DFT results

## BeAlRhSe₄(211) surface in Imma
r2SCAN results
E_surf: 0.69 J/m^2

## tiemannite (HgSe), (110) surface plane
r²SCAN+rVV10 results
E_surf: 0.31 J/m^2

## Cs4Te2Se3S in P1, (111) surface
r²SCAN+rVV10 results
E_surf: 0.33 J/m^2

## GaTi3N2 in P63/mmc, (10-10) surface
r2SCAN results
E_surf: 1.69 J/m^2

## Cs₇Li₄TlTa₄O₁₆(100) surface in Pm
r2SCAN results
E_surf: 0.17 J/m^2

## Zn₃Be₂S₅(102̄) surface in Cm
r2SCAN results
E_surf: 0.61 J/m^2

## Si3B4O12 in Fdd2, (100) surface
r²SCAN+rVV10 results
E_surf: 1.13 J/m^2

## Ag2BeSiS4 in I-4, (112) surface
r2SCAN results
E_surf: 0.56 J/m^2

## AgGaGeSe₄(114) surface in I4̄
r²SCAN+rVV10 results
E_surf: 0.64 J/m^2

## BaZnBr₄(110) surface in Pnna
r2SCAN results
E_surf: 0.22 J/m^2

## Ta₃Sb(321) surface in Pm3̄n
PBEsol results
E_surf: 2.27 J/m^2

## Ca2Cu3Zn14 in R-3m, (11-23) surface
r2SCAN results
E_surf: 1.20 J/m^2